Computed values

CsPd₂F₅ (Imma) was studied in r2SCAN, where its principal component of the electric field gradient at the cesium site equals -5.47 ×10²¹ V/m², its electric field gradient asymmetry η at the cesium nucleus equals 0.98, its Cs NQCC (absolute value) equals 0.454 MHz and its highest NQR transition frequency for Cs equals 0.087 MHz.

Within r2SCAN, Pd₈In₂Sn (C2/m) is found to have an ε_2^inter(0.5 eV) of 56, an ε_2^inter(0.75 eV) of 23, an ε_2^inter(1 eV) of 17, an ε_2^inter(1.25 eV) of 18, an ε_2^inter(1.5 eV) of 17 and an ε_2^inter(2 eV) of 14.

TbCo₃B₂ (P6/mmm) was studied in r2SCAN, where its B NQCC (absolute value) equals 0.199 MHz and its highest NQR transition frequency for B equals 0.100 MHz.

Within r2SCAN, TlCuHg₂F₈ (P1̄) is found to have a total magnetic moment per atom of 0.00 Bohr magnetons per atom.

Within r2SCAN, FeNi₃ (P6̄m2) is found to have a Drude plasma frequency of 6.64 eV, a Fermi velocity v_F (rms) of 5.03 ×10⁵ m/s, a ρλ of 6.99 ×10⁻¹⁶ Ω m², a minimum plasma frequency of 5.75 eV, a plasma frequency along the direction where it is highest of 7.04 eV and a resistivity × MFP along the best axis of 5.66 ×10⁻¹⁶ Ω m².

Within r2SCAN, CaAg₂SnSe₄ (Imma) is found to have a wavelength of the reflectance dip of 430 nm and a dip reflectivity R_dip of 29 %.

Within r2SCAN+rVV10, TlLaSe₂ (R3̄m) is found to have a bulk modulus K of 41 GPa.

ScMgNiGa (F-43m) was studied in r2SCAN, where its reflectivity (450 nm) equals 36 %, its reflectivity (550 nm) equals 38 %, its reflectivity (633 nm) equals 43 % and its reflectivity (650 nm) equals 46 %.

Within r2SCAN, La₄Pd₁₂Ga (Im3̄m) is found to have a bulk modulus K of 121 GPa.

C₄H₄ON₂S (P1̄) was studied in r2SCAN+rVV10, where its 2p-projected electron count per N site in the occupied bands equals 3.5, its occupied N 2p band center relative to the valence band maximum equals -6.42 eV, its 3p-projected electron count per S site in the occupied bands equals 4.4 and its occupied S 3p band center relative to the valence band maximum equals -1.24 eV.

PbGaBrCl₄ (C2/m) was studied in r2SCAN+rVV10, where its electron mass parallel to the b-axis equals 0.31 mₑ, its electron mass 15° off the [101] direction equals 2.3 mₑ and its electron mass 4° off the [101̄] direction equals 4.4 mₑ.

Within HSE06, UGeCl6 (R-3) is found to have a largest absolute integrated magnetization in any U atomic sphere of 1.88 μB.